Within r2SCAN+rVV10, tetragonal (P42/nmc) HfO2 with Ca on 3.12% of the cation sites, compensating vacancies on 1.56% of the O sites and uncompensated vacancies on 1.56% of the O sites (stress-free, one quasi-random Hf31CaO62 cell) (remark: the tetragonal cell is distorted, and is tetragonal only on average) is found to have a Z*(Ca), mean of 2.54 e, a Z*(Hf), mean of 5.15 e and a Z*(O), mean of -2.62 e.